zincblende SiC, W_Si defect, 3C polytype, charge 0, spin 1, about Td symmetry, nucleus: Si with 4 C at 1.88 to 1.89 Å, 5.35 Å from the atom with the most spin, mean of 12 alike by HSE06 (remark: the isotropic part lacks core polarization) → eigenvalue of A(²⁹Si) closest to zero -1.04 MHz, ²⁹Si A-tensor principal component of second-largest magnitude -1.05 MHz, largest-magnitude principal component of A(²⁹Si) -1.32 MHz